Computed values

When (1Br + 1P + 1Si)/Si(001) in geometry 819220 is calculated with our DFT code (PBEsol), the energy from the start is -0.41 eV.

When La3O4I (P4/mmm) is calculated with DFT-HSE06, the computed band gap is 3.97 eV.

We ran VASP (PBE, full mesh) on the sulfur–gallium complex in a silicon layer of thickness 1.9 µm and dopant density 2×10¹⁴ cm⁻³ and found that its log10 of the dark current is -18.2 A/cm².

We ran DFT-r2SCAN on TaSr5KO8 (Immm) and found that its computed least direct gap is 2.82 eV.